Simulation summary

Compound; Space group; System; Method; D(E) averaged from about 0.4 eV below to about 0.4 eV above E_F [states/eV per atom]
Cu3AsS4; P-43m; Bi_As center, 1 in 4; hybrid DFT (HSE06); 0.239